Calculated properties

1. HfI4 adsorbed on a free monolayer of MoS2, coverage 0.72 per nm², intact: r2SCAN+rVV10 d_min(I_ads···S_surf), nonbonded 3.86 Å, largest Hf-I bond length change, adsorbed minus free molecule 0.003 Å